Computed values

[PBE] CuS8 (#18): mean atomic volume = 30.2 Å³/atom
[r2SCAN] NaFe3O2N2 (R-3m): mean atomic volume = 10.0 Å³/atom